Simulation summary

[MS-B86bl] Si₈P₇N [Cm]: computed band gap = 0.34 eV
[HSEsol] MnFeS₃ (010) surface [P2₁/m], 9.7 Å thick film: computed band gap = 0.00 eV